Computed values

MnNiO₂ (space group R3̄m, No. 166) / r2SCAN+U / OER overpotential: 0.83 V / reaction Gibbs energy ΔG of the OH-to-O step: 2.06 eV / ΔG(*OH): 0.94 eV
TiYLaO₅ (space group Pnma, No. 62), substitutional Al impurity at the Ti site / derived from HSE06, and from the study of a defect (r2SCAN, against HSE06's band edges) / depth of the dopant acceptor level from the nearest band edge: 1.15 eV